First-principles data

Within evGW@r2SCAN, NaNbO2 in R3m is found to have a computed band gap of 2.47 eV.
orthorhombic AlGaNAs in No. 17 ((010) biaxial strain, ε = +1%) was studied in LDA, where its computed band gap equals 0.00 eV.
tetragonal Co₂Cu₂Ti in No. 139 was studied in r2SCAN+rVV10, where its computed band gap equals 0.00 eV.
cubic InAl₃Sb₄ in No. 215 was studied in LAK, where its computed band gap equals 1.26 eV.